Simulation summary

Q: What does GAM give for In₂HfBr₆ (C2/m, monoclinic) (remark: doubtful)?
A: The electron effective mass is 1.69 mₑ.

Q: What does r2SCAN+D3(BJ) give for ScSiSe₃ (R3̄, rhombohedral)?
A: The electron effective mass is 0.90 mₑ.

Task: estimate the SCAN result for CsIBr₂ (P6₃/mmc, hexagonal).
Answer: electron effective mass 1.23 mₑ

Task: estimate the TASK result for Mg2SeTe (R-3m).
Answer: electron effective mass 0.30 mₑ

Task: estimate the DFT-PBEsol result for Pb₂ScNbO₆ (R3̄, rhombohedral).
Answer: electron effective mass 0.75 mₑ

Q: What does GLLB-SC give for Ba₂SbBr (R3̄m, rhombohedral)?
A: The electron effective mass is 0.46 mₑ.

Task: estimate the DFT-PBEsol result for HgGeF₆ (R3̄, rhombohedral).
Answer: electron effective mass 0.54 mₑ

Task: estimate the optB88-vdW result for In₃Al₂P₂As₃ (R3m, rhombohedral).
Answer: electron effective mass 0.03 mₑ

Q: What does DFT-PBEsol give for Ca₂BiSbO₆ (R3̄, rhombohedral)?
A: The electron effective mass is 0.61 mₑ.

Task: estimate the DFT-PBEsol result for BaAl₂Se₄ (I422, tetragonal).
Answer: electron effective mass 0.36 mₑ

Q: What does GLLB-SC give for Cd4As5P3 (P2)?
A: The electron effective mass is 0.24 mₑ.

Q: What does HLE16 give for BaAg₂SiS₃Se (Cm, monoclinic)?
A: The electron effective mass is 0.32 mₑ.

Q: What does MGGAC give for RbOsF₆ (R3̄m, rhombohedral) (remark: doubtful)?
A: The electron effective mass is 6.74 mₑ.

Task: estimate the DFT-PBEsol result for RbIrS₂ (R3̄m, rhombohedral).
Answer: electron effective mass 0.35 mₑ

Task: estimate the hybrid DFT (HSE06) result for In₃Ga₄P₄As₃ (R3m, rhombohedral).
Answer: electron effective mass 0.08 mₑ

Task: estimate the HSE06+D3(BJ) result for C₂I₄S₂ (P2₁/c, monoclinic).
Answer: electron effective mass 0.71 mₑ

Task: estimate the WC result for KScSSe (P3m1, trigonal) (remark: doubtful).
Answer: electron effective mass 1.06 mₑ

Q: What does DFT-PBEsol give for CaIn₂O₄ (Cmcm, orthorhombic)?
A: The electron effective mass is 0.24 mₑ.

Q: What does DFT (LDA) give for K3NaZn2Se4 (Cm)?
A: The electron effective mass is 0.21 mₑ.

Task: estimate the DFT (LDA) result for Mg₂SnGeP₄ (I4̄, tetragonal).
Answer: electron effective mass 0.15 mₑ

Q: What does DFT (r2SCAN) give for CuCdHgAs2O8 (P1)?
A: The electron effective mass is 0.34 mₑ.

Task: estimate the DFT (r2SCAN) result for Ba₂BN₂Cl (R3̄m, rhombohedral).
Answer: electron effective mass 0.44 mₑ

Q: What does DFT-PBEsol give for NaSr₂InI₅Br (P1, triclinic)?
A: The electron effective mass is 0.83 mₑ.

Task: estimate the r2SCAN+D3(BJ) result for Y₂H₂ClI₃ (P3m1, trigonal).
Answer: electron effective mass 1.00 mₑ

Task: estimate the DFT (r2SCAN) result for CdMg₃S₂Te₂ (Pm, monoclinic).
Answer: electron effective mass 0.22 mₑ

Task: estimate the MS0 result for ScIn₄N₅ (I4̄m2, tetragonal).
Answer: electron effective mass 0.09 mₑ

Task: estimate the DFT (r2SCAN) result for Cs3Ag3P2 (R-3m) (remark: doubtful).
Answer: electron effective mass 0.35 mₑ

Task: estimate the DFT (r2SCAN) result for ScAgS₂ (P3m1, trigonal).
Answer: electron effective mass 0.93 mₑ

Q: What does DFT-PBEsol give for Sr₃PN (Cm, monoclinic)?
A: The electron effective mass is 0.23 mₑ.

Task: estimate the r2SCAN+D3(BJ) result for In4Al3PAs6 (R3m).
Answer: electron effective mass 0.08 mₑ

Q: What does DFT (r2SCAN) give for LuIn₃GaN₅ (R3m, rhombohedral)?
A: The electron effective mass is 0.10 mₑ.

Q: What does DFT (r2SCAN) give for InB₂AlN₄ (I4̄, tetragonal)?
A: The electron effective mass is 0.74 mₑ.